Computed values

With PBEsol, we obtain for Sn3Ce in Pm-3m, no. 221 a Poisson's ratio (Voigt–Reuss–Hill average) of 0.269, a longitudinal sound velocity v_l (polycrystalline) of 3.879 km s⁻¹, an isotropic aggregate V_S of 2.182 km s⁻¹ and a Debye temperature from elastic wave velocities of 247.6 K.
Calculations on K2SbNbO6 in Pmm2, no. 25 ((100)-plane biaxial strain: -3%) with r²SCAN yield an average electron effective mass of 0.28 m₀.
Calculations on RuCuAg in P3m1, no. 156 with PBEsol yield a V/N of 14 Å3/atom.
With PBEsol, we obtain for Mg2SrN2 in P4mm, no. 99 (remark: doubtful) a directional harmonic mean hole mass ⟨1/m_h*⟩⁻¹ of 1.152 m₀.
With r²SCAN, we obtain for Sc2InN3 in P4/mmm (+1.5% uniaxial strain along [001]) (remark: without LO-TO splitting) a top zone-centre optical mode of 615 cm-1.
With LDA, we obtain for Mo3NbS8 in P-6m2, no. 187 (remark: doubtful) a near-Fermi-level density of states (DOS, window half-width ≈ 0.4 eV) of 0.186 states/eV per atom.
Calculations on LiF with PBE yield a direction-averaged optical dielectric constant of 2.015, a directionally averaged long-wavelength refractive index of 1.420 and a linear birefringence (e-ray index minus o-ray index) of 0.000. When it is measured, the electronic permittivity is 1.92 (rock salt) and the refractive index is 1.392 (single crystal, visible).
With PBEsol, we obtain for ordered AlP0.5As0.5 in R3m, no. 160 (-1.5% axial strain along [1-100] at fixed cross-section) a lowest zone-center optical phonon frequency (negative if imaginary) of 82.71 cm-1, a direction-averaged optical dielectric constant of 8.858 and a directionally averaged long-wavelength refractive index of 2.976.
Calculations on Al2CoTi in Fm-3m, no. 225 with PBEsol yield a magnetic moment of 0.3 μ_B/atom.
With PBE, we obtain for ScPO4 in I-4, no. 82 (+2.4% biaxial strain parallel to (001), zero out-of-plane strain) an E(ε) − E(0) of 13.86 meV atom⁻¹ and a mean in-plane stress σ_∥ (positive = tensile) of 4.050 GPa.
Calculations on orthorhombic perovskite NbKO3 (sheared by +1.5% between the [100] and [010] axes) with PBE0 yield a calculated lowest direct band-gap energy E_dir of 4.966 eV.
Calculations on WN in P63mc (+2% uniaxial strain along [0001]) with PBEsol yield an avg. transverse strain ε_T of -0.630 %.